First-principles data

PtAl4Si (P4/mmm), neutral Si vacancy, 24-atom cell, from the pure elements | SCAN+rVV10 (remark: doubtful: it includes the strain energy of another functional's geometry) | defect formation energy: 0.95 eV
YRh<sub>2</sub>GaSi (yttrium rhodium gallium silicide) (P4/nmm, no. 129), neutral Y vacancy, 30-atom supercell, referenced to the pure elements | hybrid DFT (HSE06) (remark: doubtful: it includes the strain energy of another functional's geometry) | defect formation energy: 4.21 eV